DFT results

With BEEF-vdW, we obtain for a (10-10) film of Mn2Ge (about 14 Å thick, with Fe for the outermost Mn) an electron work function of 4.86 eV.
Calculations on W substituting for Mo in Nb2MoRu [Fm-3m] (1 in 8) with r2SCAN+rVV10 yield a near-Fermi-level density of states (DOS, window half-width ≈ 0.4 eV) of 0.451 states/eV per atom.
With r²SCAN, we obtain for PdMnNb₂ [#123] a V/N of 15.3 Å³/atom.
Calculations on ordered Cd₀.₅Zn₀.₅S(100) [#31] (7.9 Å thick) with PBEsol yield a surface energy γ of 0.39 J/m2.
Calculations on a (10-10) film of SrLa2Cu6 (about 13 Å thick ({11-20} on the underlying hexagonal axes), with Li for the outermost Cu) with r²SCAN (remark: doubtful) yield an electron work function of 3.25 eV.
Calculations on MoTa₃(100) [#12] (9.2 Å thick) with HSE06 yield an electron work function of 4.82 eV.
With HSE06, we obtain for Co₂Zr₃Mg(101) [#123] (8.8 Å thick) a net magnetization of 0.24 μB/atom.
Calculations on Pd₅Te [#65] with r²SCAN yield a V/N of 16.0 Å³/atom.
With HSE06+D3(BJ), we obtain for VMoS₃Se [#156] a near-Fermi-level density of states (DOS, window half-width ≈ 0.4 eV) of 0.042 states/eV per atom, a spin polarization near the Fermi level of 47.10 % and a maximum atom-resolved spin moment of 1.123 Bohr magnetons.
With SOGGA, we obtain for NiSr₂H₅(100) [#107] (10.3 Å thick) (remark: doubtful: it includes the strain energy of another functional's geometry) a surface energy γ of 0.77 J/m2.
Calculations on a neutral vacancy on the indium sublattice (V_{In}) in InZr₄GeN₂ [#187] (32-atom supercell, referenced to the pure elements) with r²SCAN (remark: doubtful) yield an energy of formation of 2.66 eV.
With optPBE-vdW, we obtain for Sn₇ScRh₄ [#74] (middle dopant pair) a near-Fermi-level density of states (DOS, window half-width ≈ 0.4 eV) of 0.455 states/eV per atom.